Simulation summary

Ni3S2 in R32 | AM05 | spin moment of Ni: 0.00 μB